HSE06 predicts that a monoclinic W<sub>4</sub>B<sub>3</sub>(010) slab (C2/m, #12) (7.7 Å slab) has a calculated E<sub>g</sub> of 0.00 eV.

In experiments on MgO (Fm-3m), the mean surface energy is 1 J/m² (298 K, in vacuum or inert gas). vdW-DF gives the (11-20) surface of MgO (P63mc) (8.1 Å film) (remark: doubtful: it includes the strain energy of another functional's geometry) a γ<sub>surf</sub> of 1.54 J m⁻².